Calculated properties

Within r2SCAN, NbVW2 (Cm) (remark: doubtful: it includes the strain energy of another functional's geometry) is found to have an energy relative to the P2/m ordering with 50% unlike pairs of -1.874 meV per atom.